- GaUF6 in Fm-3m: r²SCAN+U U-projected spin moment magnitude from a calculation with spin-orbit coupling 0.83 μB
- BaPbNiF6 in P3: r²SCAN+U Ni-projected spin moment magnitude from a calculation with spin-orbit coupling 1.74 μB, total ms (with SOC) 2.00 μB per formula unit
- PbCe2Br8 in C2/m: r²SCAN+rVV10 Ce-projected spin moment magnitude from a calculation with spin-orbit coupling 0.99 μB
- CoNiPt2 in P4/mmm: DFT-r2SCAN Co-projected spin moment magnitude from a calculation with spin-orbit coupling 2.21 μB, Ni-projected spin moment magnitude from a calculation with spin-orbit coupling 0.98 μB, Pt-projected spin moment magnitude from a calculation with spin-orbit coupling 0.40 μB, total ms (with SOC) 3.79 μB per formula unit